Na6HSe2F (Fm-3m) by G0W0 with the Bethe-Salpeter equation (from r2SCAN) → energy of the lowest direct exciton by G0W0 and the Bethe-Salpeter equation 4.87 eV, computed binding energy of the exciton that the optical gap counts 0.84 eV
YSiTe<sub>3</sub> (R-3), temperature: 300 by r2SCAN+rVV10 → lattice thermal conductivity in r2SCAN with dispersion forces at 300 K in the best direction 4.5 W/(m K), lattice thermal conductivity in its worst direction at 300 K by the Boltzmann equation in r2SCAN 1.05 W/(m K), ratio of the lattice thermal conductivity in r2SCAN with dispersion forces at 300 K in the best direction to that in the worst 4.3, mean lattice thermal conductivity with one isotope of each element at 300 K by the Boltzmann equation in r2SCAN 3.41 W/(m K), mean width of the phonons, as a share of their frequency, in r2SCAN with dispersion forces at 300 K 0.9 %, share of the lattice thermal conductivity that is tunnelling between modes at 300 K by the Boltzmann equation in r2SCAN 2 %
Pd2HgP2S2 (P21/c) by r²SCAN → electronic permittivity 11.18
PaO (Fm-3m) by r²SCAN → magnetic moment 0.26 μB per atom
Pt<sub>4</sub>SnSe<sub>6</sub> (P3m1) by HSE → formation energy -0.53 eV per atom
Na<sub>5</sub>Mg<sub>7</sub>Ag<sub>2</sub>Sb<sub>7</sub> (Pm) by r²SCAN → computed least direct gap 1.00 eV
BeH (C2/m) by r²SCAN → density 1.09 g/cm³, cohesive energy 2.94 eV/atom, states at Fermi level 0.074 per eV per atom
BiThN (P4/nmm), wavelength: 1064, thickness: 10 by r²SCAN → least plasma energy over polarisations 0.75 eV, width of the clear window above the lowest plasmon 0.00 eV, reflectance at 1064 nm 69 %, plasmonic quality −ε1/ε2 at 1064 nm 2.04, lightness L* 73, redness a* -7
MgHgSe<sub>2</sub> (I-42d) by r²SCAN → density 5.71 g/cm³, energy above competing phases 17 meV/atom, cohesive energy 2.66 eV/atom
Co<sub>3</sub>O<sub>4</sub> (Fd-3m) by r2SCAN+U → formation energy -1.31 eV per atom; vs measured: formation enthalpy = -891 kJ/mol
TaNbB<sub>4</sub> (P6/mmm) by r²SCAN → formation energy -0.72 eV per atom
Sr<sub>2</sub>Pd<sub>2</sub>H (P4/mmm) by GGA-PBEsol → density 6.50 g/cm³, states at Fermi level 0.29 per eV per atom